r2SCAN+rVV10 gives a Hf atom (in Cl3Hf; bonded to 3 Cl, and to Si of the surface) of the adsorbed product of the step Si-H* + HfCl4 → Si-HfCl3* + HCl on fully H-covered 4H-SiC(0001) (one adatom on each surface Si site) (coverage 1.02 per nm²) (remark: the product may have lower forms) a smallest bond length d(Hf–Cl) of 2.29 angstrom, a largest bond length d(Hf–Cl) of 2.33 angstrom, a length of the Hf-Si bond to the substrate of 2.89 angstrom and a z coordinate relative to the highest non-hydrogen atom of the slab without adsorbate of 2.8 angstrom. r2SCAN+rVV10 predicts that a Hf atom (bonded to 4 Cl, and to 2 F of the surface) of intact adsorbed HfCl4 on fluorinated monoclinic HfO2(-111), with 18.3 F per nm² (coverage 0.76 per nm²) (remark: the surface is metastable, as it has a lower form; partly dissociated, with a bond stretched by over 18%; a bond of the surface opens) has a smallest bond length d(Hf–Cl) of 2.30 angstrom, a largest bond length d(Hf–Cl) of 2.72 angstrom, a min. Hf-F bond length (to surface) of 2.11 angstrom, a longest Hf–F(surf) bond length of 2.34 angstrom and a z coordinate relative to the highest non-hydrogen atom of the slab without adsorbate of 1.5 angstrom.